crystal, case, functional, remark, initial-state adsorption energy ΔE_ads (negative if energetically favourable) [eV], reaction energy from separated reactants to separated products [eV], reaction energy from isolated reactants to adsorbed products (before desorption) [eV], energy required to desorb the gaseous product [eV]
α-cristobalite SiO2(101) with a single-silanol surface concentration of 4.9 × 10¹⁴ cm⁻², "reaction O-WF5* + AcOH → O-WF4(OAc)* + HF (co-reactant's ligand exchange; following O-H* + WF6 → O-WF5* + HF; the grafted W is bonded to one O of the surface), 1.63 nm² cell", HSE06-D3(BJ)//r2SCAN+rVV10 with a ωB97M-V cluster correction, not checked against measurements, -0.95, 0.19, -0.28, 0.47